compound & space group & case & functional & remark & result \\
\hline
Zr$_4$CN$_3$ & R$\bar{3}$m & hafnium replacing zirconium (HfZr) (next to 3 C and 3 N), site fraction 1/16 & r2SCAN+rVV10 & doubtful: it includes the strain energy of another functional's geometry & energy of substitution -0.12 eV \\
Sn$_2$Si$_2$Ge$_3$C & Cm & - & GGA-PBE & - & enthalpy of formation 0.40 eV per atom \\
ordered Sb$_2$Se$_{1.5}$Te$_{1.5}$ & C2/m & (0 1 0) face, t$_{film}$ = 6.2 Å & GGA-PBEsol & - & work function Φ 4.79 eV \\
Ga2Sb2SeSTe4 & Imm2, orthorhombic & - & PET-OMat-S (machine-learned potential) & doubtful: the cell and its end members may not have kept one structure & formation energy referenced to the Imm2 phases of GaSbSeTe$_2$ and GaSbSTe$_2$ -8.650 meV/atom \\
AlBN$_2$ & Cm & (0 1 0) face, t$_{film}$ = 6.8 Å & HSE06@PBE & - & ionisation energy 5.45 eV \\
BaSrHf2O6 & I-42m & - & GGA-PBE & - & computed VBM–CBM gap 3.88 eV \\
Co$_2$HfSi$_2$ & I4/mmm & indium replacing silicon (InSi), 10% In-doped & GGA-PBEsol & - & cell parameter a 3.724 Å; lattice parameter c 9.650 Å; average nearest-neighbor distance at the 5-coordinate dopant site 2.431 Å; relative change in volume per atom 3.277 % \\
SrCaSi & Pnma & neutral Ca-on-Sr antisite, 24-atom cell, from the pure elements & MACE-MPA-0+D3(BJ) (machine-learned potential) & - & energy of formation 0.02 eV \\